| formula | system | theory | remark | ⁷¹Ga quadrupolar coupling constant C_Q [MHz] |
|---|---|---|---|---|
| amorphous InGaZnO₄ | Ga atom (bonded to 4 O; 2.65 Å from the defect) at interstitial H (charge +1; as a hydroxyl; nearest metals Zn at 2.3 Å, Ga at 2.5 Å, Zn at 2.6 Å, Ga at 2.7 Å and Zn at 3.4 Å) | LAK on r2SCAN geometries | such values missed their lab check; a learned potential made the glass | 20.1 |